Calculated properties

DD-PBE0 on HSE06 geometries predicts that the S_{N}–O_{N} complex in cubic boron nitride (charge +1, spin 1/2, about Cs symmetry, nucleus: N with 4 B at 1.53 to 1.58 Å, 4.0 Å from the atom with the most spin) (remark: this charge is never the stable one) has an isotropic ¹⁴N hfcc of 11.4 MHz, an axial part b of the ¹⁴N hyperfine interaction (A∥ = a_iso + 2b) of 0.56 MHz and a Voronoi spin population of the atom of 0.013 electrons.
PBEsol on HSE06 geometries gives Be on Al's site next to Sc on Al's site in wurtzite AlN in P63mc (charge 0, spin 1/2, about C1 symmetry, nucleus: N with 4 Al at 1.89 to 1.90 Å, 2.87 Å from the atom with the most spin) an isotropic ¹⁴N hfcc of 2.69 MHz, an axial part b of the ¹⁴N hyperfine interaction (A∥ = a_iso + 2b) of 3.06 MHz, a ¹⁴N quadrupole coupling constant e²qQ/h of 0.27 MHz and a Voronoi spin population of the atom of 0.058 electrons.
PBEsol on HSE06 geometries predicts that the Si_{Ge}–N_{O} complex in tetragonal germanium dioxide (charge 0, spin 1/2, about C2v symmetry, nucleus: N with 1 Si at 1.89 Å and 2 Ge at 1.93 Å, part of the defect and with the most spin) has an isotropic ¹⁴N hfcc of 23.9 MHz, an axial part b of the ¹⁴N hyperfine interaction (A∥ = a_iso + 2b) of 37.3 MHz, a ¹⁴N quadrupole coupling constant e²qQ/h of 3.07 MHz and a Voronoi spin population of the atom of 0.791 electrons.
hybrid DFT (HSE06) predicts that the O_{N}–N_{O} complex in disilicon dinitride oxide in Cmc2₁, No. 36 (charge -1, spin 1/2, about C1 symmetry, nucleus: N with 3 Si at 1.72 to 1.75 Å, 1.75 Å from the atom with the most spin, the higher in isotropic coupling's size of 2 such) (remark: this charge is never the stable one) has an isotropic ¹⁴N hfcc of 24.8 MHz, an axial part b of the ¹⁴N hyperfine interaction (A∥ = a_iso + 2b) of 3.19 MHz, a ¹⁴N quadrupole coupling constant e²qQ/h of -2.14 MHz, a quadrupolar asymmetry parameter η_Q of 0.32, a Voronoi spin population of the atom of 0.064 electrons and an atomic s spin population ρ_s (PAW sphere) of 0.008 electrons.
hybrid DFT (HSE06) gives the Zn_{Ga}–Li_{Ga} complex in gallium nitride (charge -1, spin 1, about Cs symmetry, nucleus: N with 2 Ga at 1.92 Å, 1 Zn at 2.00 Å and 1 Li at 2.19 Å, 3.56 Å from the atom with the most spin) an isotropic ¹⁴N hfcc of 12.7 MHz, an axial part b of the ¹⁴N hyperfine interaction (A∥ = a_iso + 2b) of 17.6 MHz, a ¹⁴N quadrupole coupling constant e²qQ/h of 4.62 MHz, a quadrupolar asymmetry parameter η_Q of 0.22, a Voronoi spin population of the atom of 0.769 electrons and an atomic s spin population ρ_s (PAW sphere) of 0.019 electrons.
hybrid DFT (HSE06) predicts that the v_{O}–N_{O} complex in cubic yttrium oxide in Ia3̄, No. 206 (charge +2, spin 1/2, about C1 symmetry, nucleus: N with 4 Y at 2.21 to 2.89 Å, part of the defect and with the most spin) has an isotropic ¹⁴N hfcc of 14.7 MHz, an axial part b of the ¹⁴N hyperfine interaction (A∥ = a_iso + 2b) of 36.0 MHz, a ¹⁴N quadrupole coupling constant e²qQ/h of 6.23 MHz, a quadrupolar asymmetry parameter η_Q of 0.09, a Voronoi spin population of the atom of 0.873 electrons and an atomic s spin population ρ_s (PAW sphere) of 0.016 electrons.
hybrid DFT (HSE06) gives N on O's site next to a vacancy of In in InGaZnO4 in P2/m (Ga and Zn ordered in rows, charge -1, spin 1/2, on the In site with 6 O at a mean 2.19 Å and the O site with 1 Ga and 3 In at a mean 2.15 Å, about C1 symmetry, nucleus: N with 1 O at 1.35 Å, 1 Ga at 2.00 Å and 1 In at 2.23 Å, part of the defect and with the most spin) (remark: this charge is never the stable one) an isotropic ¹⁴N hfcc of 36.1 MHz, an axial part b of the ¹⁴N hyperfine interaction (A∥ = a_iso + 2b) of 35.9 MHz, a Voronoi spin population of the atom of 0.697 electrons, an atomic s spin population ρ_s (PAW sphere) of 0.021 electrons and a p-orbital spin population in the atom's PAW sphere of 0.463 electrons.
DD-PBE0 on HSE06 geometries gives the N_{O}–Hf_{La} complex in hexagonal lanthanum oxide (charge +1, spin 1/2, on the O site with 6 La at a mean 2.73 Å, about C1 symmetry, nucleus: N with 1 Hf at 2.32 Å, 1 O at 2.63 Å and 5 La at 2.65 to 3.28 Å, part of the defect and with the most spin) (remark: this charge is never the stable one) an isotropic ¹⁴N hfcc of 16.4 MHz, an axial part b of the ¹⁴N hyperfine interaction (A∥ = a_iso + 2b) of 35.6 MHz, a ¹⁴N quadrupole coupling constant e²qQ/h of 5.66 MHz and a Voronoi spin population of the atom of 0.848 electrons.
PBEsol on HSE06 geometries gives interstitial Ag in beta-Si3N4 in P63/m (charge 0, spin 1/2, about C3h symmetry, nucleus: N with 3 Si at 1.75 to 1.77 Å and 1 Ag at 2.53 Å, 2.53 Å from the atom with the most spin, mean of 3 alike) an isotropic ¹⁴N hfcc of 11.7 MHz, an axial part b of the ¹⁴N hyperfine interaction (A∥ = a_iso + 2b) of 2.93 MHz, a ¹⁴N quadrupole coupling constant e²qQ/h of -1.84 MHz and a Voronoi spin population of the atom of 0.062 electrons.
r²SCAN on HSE06 geometries predicts that the N_{As}–Ga_{As} complex in gallium arsenide (charge 0, spin 1, about Cs symmetry, nucleus: N with 4 Ga at 2.04 to 2.06 Å, part of the defect, 3.96 Å from the atom with the most spin) (remark: the ground state is unsure; in a test radical the isotropic part was over 25% off the all-electron value) has an isotropic ¹⁴N hfcc of -0.54 MHz and an axial part b of the ¹⁴N hyperfine interaction (A∥ = a_iso + 2b) of -0.10 MHz.